monoclinic Ag3 Ga8 Y3 (space group #12), lanthanum atom occupying an yttrium lattice site (17-fold site), 1 in 6 by r2SCAN+SOC (remark: doubtful: it includes the strain energy of another functional's geometry) => ΔE_sub 0.03 eV
orthorhombic Au3 Zr1 (space group #59), (100) slab, 4.8 Å film by MACE-MPA-0 (machine-learned potential) => surface energy γ 0.91 J m-2
tetragonal Hf1 Mg1 Sc2 (space group #123), neutral antisite hafnium on the magnesium sublattice, 48-atom cell, from the pure elements by DFT (PBEsol) => formation energy E_f 1.21 eV
monoclinic Pt1 S5 Sn3 Te3 (space group #8) by HSE12 => DOS within ~0.4 eV of EF 0.074 states/eV per atom
monoclinic Pd1 Pt1 Se2 Te2 (space group #14), (010) slab, 6.5 Å film by sX-LDA => ionization potential 5.78 eV
hexagonal As2 Sc3 Te1 (space group #194), bromine atom occupying a tellurium lattice site, 1 in 8 by r2SCAN+SOC (remark: doubtful: it includes the strain energy of another functional's geometry) => ΔE_sub 0.21 eV
orthorhombic O3 Sr1 (space group #41), (010) slab, 12.9 Å film by DFT (PBEsol) => ionization potential 4.50 eV
tetragonal Mg1 Ni1 Rh2 (space group #119), (100) slab, 5.6 Å film by DFT (PBEsol) => electron work function 4.55 eV
Mg2ZnO3 (space group C2/c) by hybrid DFT (HSE06) => calculated energy band gap 4.38 eV
trigonal Ag1 Cl6 K2 V1 (space group #164), (101̄0) slab, 11.9 Å film by hybrid DFT (HSE06) => electron affinity (EA) 3.70 eV
tetragonal Br5 Cs2 Nb1 S1 (space group #107), bismuth atom occupying a sulfur lattice site, 1 in 4 by DFT (r2SCAN) => total magnetic moment per cell 1 μB, largest local magnetic moment (spin contribution) 0.530 μB
Cr3Al4 (space group I4/mmm), (100) surface, 7.5 Å film by optB86b-vdW (remark: doubtful: it includes the strain energy of another functional's geometry) => surface energy γ 2.40 J m-2
rhombohedral Ge3 P1 S4 Y8 (space group #166), neutral germanium self-interstitial, 32-atom cell by DFT (PBEsol) => DOS within ~0.4 eV of EF 0.275 states/eV per atom
rhombohedral C3 Nb2 Ta1 Ti1 (space group #160) by PET-OMat-S (machine-learned potential) => polycrystalline shear modulus in the Voigt-Reuss-Hill approximation 101.6 GPa, Young's modulus E in the Hill approximation 266.2 GPa, elastic constant C11 416.8 GPa, elastic constant C12 126.8 GPa, elastic constant C13 152.4 GPa, elastic constant C33 401.6 GPa
orthorhombic In1 Mg1 Sc3 (space group #63) by vdW-DF-cx (remark: doubtful: it includes the strain energy of another functional's geometry) => enthalpy of formation -0.24 eV/atom
monoclinic Al1 K3 O3 (space group #12), cadmium atom occupying an aluminum lattice site, 1 in 4 by DD-r2SCANH (remark: doubtful) => calculated largest eigenvalue gap in the neighborhood of the Fermi level 4.032 eV
YPd6Ga4 (space group P-6m2), neutral Y-on-Pd antisite (4-fold site), 33-atom cell by vdW-DF3-opt1 => DOS within ~0.4 eV of EF 0.411 states/eV per atom
hexagonal B2 Ge1 Nb4 Sn1 (space group #187), neutral germanium vacancy defect, 32-atom cell by DFT (r2SCAN) => mean outward NN displacement Δr around the defect -0.013 Å, maximum host-atom displacement Δr_max 0.066 Å
Ni2Se3S (space group C2/m), sheet, 1 layer by MACE-MPA-0 (machine-learned potential) (remark: doubtful: it includes the strain energy of another functional's geometry) => enthalpy of formation -0.19 eV/atom
LaBi3 (space group I4/mmm) by SevenNet-l3i5 (machine-learned potential) => enthalpy of formation -0.55 eV/atom
Re1 Se1 Te1, antimony atom occupying a selenium lattice site (site 1 of 2) in a sheet, 1 in 12 by DFT (PBEsol) => electron work function 4.76 eV
monoclinic Au1 Ca1 Cu1 Se4 Si1 (space group #5) by DFT (PBEsol) => average volume per atom 22.6 A^3/atom
Te (space group P3121), (0001) surface, 9.9 Å film by DFT (r2SCAN) => surface energy γ 0.38 J m-2
orthorhombic ordered Si₀.₅Ge₀.₂₅Sn₀.₂₅ (space group #42), (010) slab, 14.5 Å film, hydrogen-capped by DFT (r2SCAN) => γ (relative to bulk and molecular H₂) 0.303 J m-2